DFT results

Within PBEsol, Nb<sub>9</sub>AlB<sub>17</sub> (space group #12) (long dopant–dopant distance) is found to have a N(E) within ~0.4 eV of E<sub>F</sub> of 0.340 states/eV per atom and an E(pair) − E(isolated defects) of -0.383 eV. IrRh<sub>2</sub>In<sub>4</sub> (space group #166) was studied in r²SCAN, where its formation energy from the elements equals -0.38 eV per atom. An yttrium-on-indium substitution in alpha-CuInSe<sub>2</sub> (on 1 of 8 sublattice sites) was studied in sX-LDA, where its calculated widest gap in the density of states around E<sub>F</sub> equals 1.058 eV and its calculated energy gap between occupied and unoccupied states equals 1.058 eV. As measured, undoped CuInSe2 (chalcopyrite, I-42d) has a band gap of 1.04 eV (300 K). A (10-10) film of HfRhAs (about 11 Å thick (on the ordered crystal's own axes), with Cr for the outermost Hf) was studied in HSE06, where its total magnetic moment per atom equals 0.37 μ_B/atom. A neutral tellurium-on-lead antisite (next to 1 S, 3 Se and 2 Te) in Pb<sub>4</sub>SSe<sub>2</sub>Te (space group #10) (32-atom host supercell, chemical potentials taken from the elemental phases) was studied in mBEEF (remark: doubtful: it includes the strain energy of another functional's geometry), where its formation energy E<sub>f</sub> equals 1.54 eV. The (010) surface of Ge5Si (space group P21/m) (6.0 Å film, hydrogen-capped) was studied in PBEsol, where its CBM depth below vacuum equals 3.27 eV. Within r²SCAN, the (001) surface of PtCu2 (space group I41/amd) (16.7 Å film) is found to have a N(E) within ~0.2 eV of E<sub>F</sub> of 0.467 states/eV per atom. Within r²SCAN+rVV10, Ni substituting for Cd in CdIn2O4 (space group I41/amd) (1 in 4) (remark: doubtful: the run may have ended in a false, metastable or unconverged electronic or spin state) is found to have a substitution energy of 1.96 eV. TaSn3S2Se6 (space group P3m1) was studied in HSE06+D3(BJ), where its N(E) within ~0.4 eV of E<sub>F</sub> equals 0.165 states/eV per atom. A neutral tin vacancy in Zr<sub>2</sub>Sn (space group #140) (Zr-rich limit, 24-atom supercell) was studied in PBEsol, where its formation energy E<sub>f</sub> equals 1.54 eV. Within r²SCAN+D4, the (010) surface of AgBi2S3F (space group P21/m) (9.8 Å film) (remark: doubtful: it includes the strain energy of another functional's geometry) is found to have a γ<sub>surf</sub> of 0.49 J/m^2. Within r²SCAN+SOC, a neutral vanadium-on-tantalum antisite (site 3 of 5) in Ta<sub>5</sub>VC<sub>3</sub> (space group #156) (36-atom host supercell, chemical potentials taken from the elemental phases) (remark: doubtful: it includes the strain energy of another functional's geometry) is found to have a formation energy E<sub>f</sub> of 0.46 eV.